First-principles data

Calculations on orthorhombic ZrSi₂O₆ [C222] with PW91 (remark: doubtful: it includes the strain energy of another functional's geometry) yield an E_form of -3.02 eV/atom.